Computed values

We ran B3LYP-D4/C-PCM with no outer waters on aqueous [Pt(NH3)2(OH)4] (octahedral, singlet) and found that its r(Pt–NH₃) is 2.071 Å, its minimum platinum–oxygen bond length to an OH ligand is 2.004 Å and its maximum Pt–OH bond distance is 2.021 Å.